Computed values

We ran GGA-PBE on TiNb<sub>2</sub>N<sub>3</sub> (space group Immm) (under uniaxial strain of +2% in the [001] direction) and found that its density of states within about 0.2 eV of the Fermi energy is 0.440 states/eV per atom, its E<sub>strained</sub> − E<sub>unstrained</sub> is 4.311 meV/atom and its applied uniaxial stress (σ > 0 for tension) is 6.294 GPa.
We ran GGA-PBEsol on ScGaO3 (space group R32) (R32 order with 12% unlike pairs) and found that its CBM effective mass is 0.45 m0.
When InGa<sub>2</sub>P<sub>3</sub> (space group I-4m2) is calculated with GFN1-xTB (tight binding), the mean atomic volume is 23.4 A^3/atom.
When Sc<sub>2</sub>Al (space group P6<sub>3</sub>/mmc) is calculated with PW91, the density of states within about 0.2 eV of the Fermi energy is 1.260 states/eV per atom.
When 2H-AlP is calculated with GGA-PBE, the mean atomic volume is 20.9 A^3/atom.
When CdIn2Se4 (space group P-42m) (-1.2% uniaxial strain along [100]) is calculated with GGA-PBEsol, the mean atomic volume is 28.2 A^3/atom.
When tetragonal rutile SnO<sub>2</sub> is calculated with r²SCAN, the energy per atom referenced to the C2221 structure is -491.4 meV/atom.
When GeSi<sub>3</sub> (space group Pmn2<sub>1</sub>) is calculated with GGA-PBEsol, the lowest zone-centre optic mode frequency (negative when imaginary) is 95.96 cm-1.